Simulation summary

Task: estimate the LAK + Landauer transport result for the C11b MoSi2(110) / 1 atomic plane of rock-salt TiN(001) / C11b MoSi2(110) junction (layers given from bottom to top, coincidence supercell of 6:12:6 surface cells, strain ≤ 2.5%, close-packed directions rotated by 3° then 3° from one crystal to the next) (remark: the same calculation in r2SCAN missed its lab check on sharp joins of pure metals; an idealized interface; a layer is distorted or partly rebuilt; sensitive to the cell, as the crystal has few channels).
Answer: RA product 17.8 fΩ m², electron reflection coefficient R (mean) 65.0 % and Landauer–Büttiker conductance per unit area 0.03640 ×10¹⁵ S/m²

Task: estimate the ωB97M-V//ωB97X-D3(BJ) result for gaseous IrI(CO)2⁺ (cation of: dicarbonyliodoiridium).
Answer: spin multiplicity of the ground state 2

Q: What does HISS give for $\mathrm{Au_{Hf}}$ in monoclinic hafnium dioxide (P2$_{1}$/c) (spin-polarized, total moment 1 μB at charge state -4 and 0 μB at charge state -5) (remark: it has rearranged away from the named sites; one charge is never the lowest (negative U); an unsure charge correction; the host also self-traps holes; such values missed their lab check)?
A: The E$_{em}$^vert (h⁺ capture, initial q = -5) is 3.68 eV and the vertical excitation energy from the VBM to the defect level, initial charge state -4 is 6.47 eV.

Task: estimate the r2SCAN+rVV10 result for t-phase Hf$_{0.5}$Zr$_{0.5}$O$_{2}$ (space group P42/nmc) with 6.25 cation% Si (in-plane cell vectors of the polar phase's (111) plane scaled by +3% biaxial strain, own orientation of lowest energy, one special quasi-random Hf$_{15}$Zr$_{15}$Si$_{2}$O$_{64}$ cell) (remark: this method missed its lab check; the tetragonal cell is distorted, and is tetragonal only on average).
Answer: energy relative to the monoclinic film -29.3 meV per formula unit

Task: estimate the ωB97M-V//ωB97X-D3(BJ) result for the unimolecular decomposition MoH$_{2}$F$_{2}$⁻ → H + MoHF$_{2}$⁻ in vacuum (remark: not checked against measurements; a ground state's spin is unsure).
Answer: dissociation energy (T = 0 K) 2.67 eV

Q: What does transition-state theory on rev-vdW-DF2//r2SCAN+rVV10 give for the reaction RuCpEt(CO)2 → C9H9O2Ru* + H* (by C-H scission; RuCpEt(CO)2 = dicarbonyl(cyclopentadienyl)(ethyl)ruthenium) on clean (110) facet of Mo (supercell area 1.12 nm², p$_{gas}$ = 10 Pa) (remark: this method missed its lab check on sticking probabilities; with estimated vibrations)?
A: The E$_{a}$(from adsorbed state, 250 °C) in the Arrhenius rate law is 0.05 eV, the log10 k$_{fwd}$ (k$_{fwd}$ in s⁻¹, adsorbed reactant) at 250 °C is 12.6, the lg(k$_{rev}$/s⁻¹), T = 250 °C is 5.7 and the base-10 logarithm of the reactive sticking coefficient, 250 °C is 0.0.

Task: estimate the r2SCAN + defect scattering theory result for $\mathrm{Au_{Ir}}$ in iridium (Ir) (Fm$\bar{3}$m) (remark: spin-orbit coupling would change it).
Answer: residual resistivity per atomic percent in the dilute limit 2.46 μΩ cm per at.%

Task: estimate the BEEF-vdW on rescaled rev-vdW-DF2 geometries result for outward diffusion of F at the Si-terminated NiSi2(111) surface (2.0 F atoms/nm², from its most stable site up to 2.58 Å deep to that on the surface) (remark: not checked against measurements; a whole plane shifted sideways, so it may depend on the slab's size; a lower route may have been missed).
Answer: overall barrier height excluding zero-point energy 0.74 eV

Task: estimate the r2SCAN-D4/SMD//B3LYP-D4 result for F⁻-induced Ge-Ge bond breaking in GeH(GeH$_{3}$)$_{2}$-GeH$_{3}$ (a germanium cluster model) in water (adduct-free direct pathway, 1 M etchant, 3 added explicit waters) (remark: this method missed its lab check; ωB97M-V's barriers for Ge and SiGe are far above those from measured etch rates).
Answer: free energy of activation ΔG$_{act}$ (25 °C, max. rise from reactants or any prior minimum) 149.6 kJ mol⁻¹ and log10 of the Eyring rate constant per bond (s⁻¹) at 25 °C and 1 M etchant -13.4

Q: What does B2GP-PLYP-D3(BJ)//ωB97X-D3(BJ) give for gaseous SbI (name: antimony monoiodide) (remark: not checked against measurements; probably a little low, as the bonds to iodine come out too short)?
A: The vertical electron affinity EA_v is 1.45 eV and the E(neutral) − E(anion) at the anion's equilibrium geometry is 1.59 eV.

Task: estimate the r2SCAN+rVV10 result for a Si atom (bonded to 2 H, and to Ti of the surface) of intact adsorbed SiH2I2 on clean TiN(100) (0.86 nm⁻² coverage) (remark: partly dissociated, with a bond stretched by over 18%).
Answer: bond length d(Si-H) 1.49 Å, adsorbate–surface Si–Ti bond length 2.66 Å and height above the topmost non-hydrogen atom of the adsorbate-free surface 2.6 Å

Q: What does ωB97M-V/SMD//B3LYP-D4 with 12 explicit outer waters give for [RuF2(OH)4]²⁻ in aqueous solution (octahedral, S = 1)?
A: The combined IAO charge of all outer-sphere H2O molecules is -0.60 e.